Sc substituting for Cu in Pt2CuAl (P4/mmm) (1 in 8) was studied in r2SCAN+D3(BJ)+SOC, where its density of electronic states g(E) within roughly 0.4 eV on either side of the Fermi level equals 0.250 states/eV per atom. Within DFT (PBEsol), NbTaHf2Ge2 (#71) is found to have a bulk modulus of 163 GPa.